Simulation summary

formula; space group; theory; remark; result
La0.5Y0.5Al0.25Ga0.75O3/LaAlO3 heterostructure grown on LaAlO3(001); -; a dielectric-dependent hybrid with spin–orbit coupling; -; "valence band offset (La0.5Y0.5Al0.25Ga0.75O3 relative to LaAlO3) -0.154 eV; calculated band gap E_g of La0.5Y0.5Al0.25Ga0.75O3 6.79 eV; calculated band gap E_g of LaAlO3 5.68 eV"
Ta in Ag at 450 K; -; DFT (r2SCAN); -; "free energy of grain boundary segregation -0.137 eV; E_seg at the most stable site -0.176 eV; excess volume per solute atom 0.152 Å³"
orthorhombic ZrPtGe(001) on top of rhombohedral KErTe2(0001); -; r2SCAN+rVV10; -; "minimum atom–atom distance between film and substrate 3.33 Å; interface dipole Δ 2.57 eV"
orthorhombic NiSi(001)/cubic SrZrO3(100) contact; -; r2SCAN+rVV10 with HSE06 band edges; this method failed a lab check: a barrier's change between two metals on one substrate; "Schottky barrier to the conduction band 1.30 eV; Schottky barrier to the valence band 3.55 eV"
tetragonal TiAl(110) on top of orthorhombic SrBi2Ta2O9(100); -; r2SCAN+rVV10; -; "minimum atom–atom distance between film and substrate 1.75 Å; interface dipole Δ -1.95 eV"
cubic LaSn3(111) on top of cubic Mg2Ge(111); -; r2SCAN+rVV10; -; "minimum atom–atom distance between film and substrate 2.86 Å; interface dipole Δ 0.750 eV"
TaN(10-11) (P-6m2) on top of hexagonal Mg(0001); -; r2SCAN+rVV10; -; "interface separation energy 2.56 J m-2; minimum atom–atom distance between film and substrate 2.45 Å; Φ(TaN) − Φ(Mg) 0.472 eV"
In0.125Al0.5625Ga0.3125N/GaN on GaN(0001); -; HSE06 with spin–orbit coupling; this method failed a lab check: barrier for holes; valence band offset (In0.125Al0.5625Ga0.3125N relative to GaN) -0.314 eV
Tm2NbCo2; Immm, orthorhombic; DFT (r2SCAN); -; V/N 18.5 Å³ per atom
orthorhombic InGaN2(100) [wurtzite (11-20)] on top of cubic CsBr(110); -; r2SCAN+rVV10; -; "interface separation energy 0.458 J m-2; minimum atom–atom distance between film and substrate 2.93 Å; interface dipole Δ 1.10 eV"
orthorhombic BaCl2(101)/triclinic HfZrO4(110) [baddeleyite (110)] heterostructure; -; r2SCAN+rVV10 with HSE06 band edges; -; "valence band offset (BaCl2 relative to HfZrO4) -0.762 eV; conduction band offset (BaCl2 relative to HfZrO4) 0.120 eV"
cubic CsBr(110) on top of bixbyite Dy2O3(110); -; r2SCAN+rVV10; -; "interface separation energy 0.504 J m-2; minimum atom–atom distance between film and substrate 2.88 Å; interface dipole Δ -0.0592 eV"
Im-3m Cr(100) on R3m InSe(0001); -; r2SCAN+rVV10; this method failed a lab check: work of separation; interface separation energy 1.36 J m-2
rhombohedral Ti5Al2C3(0001) on top of orthorhombic GeAsSe(001); -; r2SCAN+rVV10; this method failed a lab check: work of separation; interface separation energy 2.53 J m-2
fcc Cu(110) on top of chalcopyrite AgAlTe2(110); -; r2SCAN+rVV10; -; "minimum atom–atom distance between film and substrate 2.46 Å; interface dipole Δ 0.0618 eV"
Pd3Te2; Cmcm; DFT (r2SCAN); -; "work of adhesion to MgO(001) (r2SCAN) 0.15 J m-2; MgO(001) interface energy σ_int from r2SCAN DFT 1.52 J m-2; wetting ratio on MgO(001) (r2SCAN) 0.13"